Calculated properties

HNMe2 adsorbed on bare diamond(100), with symmetric dimers (2×1), molecular adsorbate, areal density 0.99 nm⁻² by r2SCAN+rVV10 (remark: electrons probably enter the slab's conduction band, so it's sensitive to the cell and method) => length of the shortest adsorbate-to-surface N-C bond 1.59 Å, largest adsorption-induced change in C-N bond length 0.048 Å, largest adsorption-induced change in C-H bond length -0.015 Å, largest adsorption-induced change in N-H bond length 0.013 Å